Calculated properties

hexagonal NiCuIn2 (space group P-6m2) | HSE06 | density of states within about 0.2 eV of the Fermi level: 0.371 states/eV per atom